1. amorphous HfO2 with 6.7 OH per nm², carrying the product of O-H* + RuCp2 → O-Ru(C5H5)* + CpH, reaction Ru(C5H5)* + H2 → RuH(C5H5)* + H* (with that H on an atom that held the fragment), 1.19 nm² cell: r2SCAN+rVV10 (remark: one patch of a glass that a learned potential made) length of the new H-O bond in the product 1.03 Å, length of the new Ru-H bond in the product 1.69 Å
2. F_O in amorphous In-Ga-Zn-O (In:Ga:Zn = 2:3:1), at an O site originally bonded to Ga at 1.84 Å, Ga at 1.87 Å, In at 2.07 Å, Fermi level at the conduction band minimum, against ½F2 and ½O2: r²SCAN (remark: a learned potential made the glass; not checked against measurements; one site in one model) E_form, charge state +1 -0.64 eV
3. amorphous Al2O3 surface with an OH density of 7.2 nm⁻², Mo(CO)6 adsorbed on a full inhibitor layer of acetylacetone (enol) (bound by Hacac + OH* → C5H7O2* + H2O; 3.6 per nm²), 1.11 nm² cell: transition-state theory on HSE06-D3(BJ)//r2SCAN+rVV10 (remark: not checked against measurements; one patch of a glass that a learned potential made; the slab has a lower form; with estimated vibrations) activation energy of non-dissociative desorption at 250 °C (Arrhenius) 0.39 eV, log10 of the rate constant for non-dissociative desorption in s⁻¹ at 150 °C 11.8, log10 of the rate constant for non-dissociative desorption in s⁻¹ at 250 °C 12.7
4. aqueous cleavage of the Si-Cl bond of Si(OSiH3)3-Cl (a cluster model of SiO2 with leftover Cl) by water, 3 further explicit waters, in pure water, direct path with no adduct: ωB97M-V/SMD//B3LYP-D4 (remark: this method missed its lab check) effective activation Gibbs energy at 25 °C (maximum rise above the lowest preceding minimum, reactants included) 46.3 kJ/mol, log10 of the Eyring rate constant per bond (s⁻¹) in pure water at 25 °C 4.7
5. Pd3Te2 (Cmcm, No. 63), r2SCAN structure, axes a < c < b: LAK Sharvin conductance per unit area through the (111) plane 0.611 ×10¹⁵ S/m²
6. hydrolysis of the Ge–Sn bond in the GeSn cluster model GeF3-SnH3 by H2O in aqueous solution, 3 further explicit waters, in pure water, associative path: r2SCAN-D4/SMD//B3LYP-D4 (remark: this method missed its lab check) effective activation Gibbs energy at 25 °C (maximum rise above the lowest preceding minimum, reactants included) 139.8 kJ/mol, log10 of the Eyring rate constant per bond (s⁻¹) in pure water at 25 °C -11.7
7. diamond-cubic germanium, interstitial Ge (Ge(i)), at the measured lattice, charge +1, spin 1/2, about Cs symmetry, nucleus: Ge with 5 Ge at 2.41 to 2.82 Å, 5.13 Å from the atom with the most spin: HSE06 (remark: this charge is never the stable one; the isotropic part lacks core polarization) a_iso(⁷³Ge) -17.8 MHz, anisotropic ⁷³Ge hyperfine coupling constant b (A∥ = a + 2b) -1.80 MHz
8. OH-terminated α-cristobalite SiO2(101) with 4.9 single Si-OH groups per nm², band of the antisymmetric deformation of SiH3 bonded to O (2 modes per cell) at the reacting site after the step O-H* + SiH3(NiPr2) → O-SiH3* + HNiPr2, 1.6 nm² cell: r2SCAN+rVV10 (remark: not checked against measurements; the product may have lower forms) infrared intensity per cell for polarization perpendicular to the surface 3.3 km/mol
9. Si(001)/SiO2/HfO2 stack, Si atom (bonded to 3 O at 1.63 to 1.65 Å and 1 Si at 2.47 Å; 1.4 Å from the defect's centre; 2.2 Å into the amorphous SiO2 from the Si/SiO2 interface at the channel's lower face) at an O vacancy (charge 0; 0.9 Å into the amorphous SiO2 from the Si/SiO2 interface at the channel's lower face) in a stack: PBEsol ΔSCF on HSE06 geometries (remark: atoms' shifts narrowly missed their lab check; one small model of the interface; the frozen core made Si's shifts 12% too large in test molecules) defect-induced shift in the Si 2p binding energy of the same atom -0.84 eV, Si 2p initial-state shift referenced to the same atom without the defect -0.04 eV, final-state contribution to the Si 2p core-level shift relative to the same atom without the defect -0.80 eV
10. freestanding Ga2O3 membrane with (001) faces and 6 cation layers, taken from the β polymorph (C2/m), indexed on a 12.2 × 3.0 × 5.8 Å cell, 2×1 cell, with 1 × (O replaced by 2 Cl) on each face per 37 Å² cell: r2SCAN+rVV10 (remark: not checked against measurements) (d_1,2 − d_bulk)/d_bulk for cation planes numbered from the surface (mean over both sides of the slab) 0.0 %, (d_2,3 − d_bulk)/d_bulk for cation planes numbered from the surface (mean over both sides of the slab) 0.0 %, (d_3,4 − d_bulk)/d_bulk for cation planes numbered from the surface (mean over both sides of the slab) -0.1 %
11. clean Si0.25Ge0.75(001)-2×1, band of the antisymmetric Si-H stretch of SiH2 bonded to two Si (one mode per cell) at the reacting site after the step Si2H6(g) → Si2H5* + H* (at the two atoms of one dimer (bare Si and bare Si)), 2.5 nm² cell: rev-vdW-DF2 (remark: the product may have lower forms) average length of the bonds undergoing the stretching vibration 1.501 Å
12. the reaction Al(Me-amd)(CH3)* → Al(Me-amd)* + CH3* on Al-terminated θ-CuAl2(001), Me-amd: N,N'-dimethylacetamidinate: optB88-vdW//rev-vdW-DF2 (remark: the same calculation in rev-vdW-DF2 missed its lab check; the barrier may be too low, as DFT didn't follow the whole path) transition-state energy relative to the adsorbed reactant 1.34 eV
13. InGaZnO4 (P2/m), Sn on Ga's site next to a vacancy of Ga, Ga and Zn ordered in rows, charge -1, spin 1/2, about C1 symmetry, nucleus: Ga with 5 O at 1.85 to 2.21 Å, 1.88 Å from the atom with the most spin: r2SCAN on HSE06 geometries (remark: this charge is never the stable one) ⁶⁹Ga quadrupole coupling constant -12.6 MHz, Voronoi atomic spin population ρ -0.009 electrons
14. Hf2Si2O5N2 with an amorphous structure, reaction Hf-N + H2O → Hf-OH + H-N of one molecule with one Hf-N bond, at one 2.01 Å bond picked for a low transition state, with the attacked Hf bonded to 3 O and 2 N, and the leaving N to 4 Hf at angles of 96°, 103° and 151° to the bond: r2SCAN+rVV10 (remark: barely checked against measurements; a learned potential made the glass; other bonds change too; probably about 0.2 eV too low, to judge by coupled cluster on molecules; the search is unsure in glasses with a metal; the attacked bond doesn't fully break) transition state energy E_TS (referenced to the free gas and pristine glass) -0.71 eV, E_TS − E(lowest state of the molecule beside the bond) 0.16 eV
15. P21/c-phase HfO2 with 6.25% of cation sites La, 6.25% of cation sites Gd and 3.12% of O sites vacant to compensate charge, stress-free, one quasi-random Hf28La2Gd2O62 cell: HSE06 on r2SCAN+rVV10 geometries (remark: not checked against measurements) total energy relative to the ferroelectric orthorhombic phase (Pca21) -29.5 meV per formula unit
16. CH3C(CH)CHC(CH)CH3(ads) on Ru(10-15): rev-vdW-DF2 q_Bader(ads) -0.72 e, ΔWF on adsorption, 1.35 nm² per adsorbate -0.53 eV, maximum harmonic vibrational wavenumber of the adsorbate 3032 cm-1
17. elemental silicon-I, Ge–vacancy pair (Ge(Si)–V(Si)), charge -1, spin 3/2, about C3v symmetry, nucleus: Si with 4 Si at 2.36 to 2.37 Å, 2.36 Å from the atom with the most spin, mean of 6 alike: PBEsol on HSE06 geometries (remark: the ground state is unsure) Voronoi atomic spin population ρ 0.044 electrons
18. one K atom on free-standing monolayer 1H-MoS2 with one S vacancy in the upper face: HSE06+rVV10 on r2SCAN+rVV10 geometries (remark: the same calculation in r2SCAN+rVV10 missed its lab check) binding energy at the most stable site, relative to the free atom (positive = bound) 3.09 eV, relative energy of the permeation transition state (reference: isolated atom) 6.59 eV, ΔE_min (ref. adatom on pristine sheet) -1.18 eV, energy difference between the penetration transition state and an adatom on the pristine sheet, positive if the transition state is higher 8.50 eV
19. a Si dangling bond (backed by three Si) near the interface of Al2O3 on Si(001), 0.9 Å into the Si from interface 1, the upper (001) face of Si against Al2O3, total charge 0, reaction: Si-H + H2O → Si-OH + H2: HSE06 (remark: one path at one site in one model; an end point may not be fully relaxed; the path dips below its end; not checked against measurements) energy of the final state with respect to the neutral passivated site alone and a free H2O molecule 0.02 eV
20. Ba-substituted perovskite SrZrO3 (6 Ba on Sr sites per 8 formula units), one quasi-random cell, stress-free, space group P21/m, pseudocubic axes a ≤ b ≤ c: PBEsol on r2SCAN+rVV10 geometries (remark: not checked against measurements; its symmetry isn't settled) ⟨Z*_aa⟩ of Ba 2.67 e, mean Born charge of barium in the b direction 2.68 e, mean cc component of the Born effective charge tensor of Ba 2.79 e, ⟨Z*_aa⟩ of Sr 2.55 e, mean Born charge of strontium in the b direction 2.52 e, mean cc component of the Born effective charge tensor of Sr 2.71 e
21. substitutional Hf_Zr defect at the (100) 180° domain wall of Pca2_1 Hf0.5Zr0.5O2, with the tetragonal pattern kept and the polar layers in register, cations ordered in planes that alternate along c, charge 0, defect at (0.5, 0, 0.5) of the non-polar parent's cell, one defect per 51 Å² of wall, wall moving with oxygen staying in its cation tetrahedron: r2SCAN+rVV10 (remark: not checked against measurements; the fixed cell favours places midway through a step; depends on the cell's width) E_a for the wall step through the defect, easier direction 0.303 eV, activation energy for the domain wall to step through the defect (harder direction) 0.303 eV, overall migration barrier of the domain wall past the defect in the easier direction 0.303 eV, largest overall uphill energy for the domain wall to get past the defect, harder of the two directions 0.303 eV
22. amorphous In-Ga-Zn oxide (In:Ga:Zn = 1:3:2), Ga atom (bonded to 5 O at 1.83 to 2.08 Å), defect-free, quenched sample 3: r2SCAN with semicore states (remark: such values missed their lab check; a learned potential made the glass) ⁷¹Ga QCC (C_Q) -26.5 MHz
23. gas-phase dissociative electron attachment e⁻ + guan → CH3CHNC(N(CH3)2)NCH(CH3)2 + CH3⁻, parent molecule: the neutral radical of the N,N'-diisopropyl-2-dimethylamidoguanidinato ligand: B2GP-PLYP-D3(BJ)//ωB97X-D3(BJ) (remark: not checked against measurements) 0 K thermochemical threshold energy 0.76 eV
24. the gas-phase dissociative electron attachment e⁻ + BMe(OMe)2 → BMe(OMe) + OCH3⁻: PBE0-D3(BJ)//ωB97X-D3(BJ) (remark: not checked against measurements) 0 K thermochemical threshold energy 4.10 eV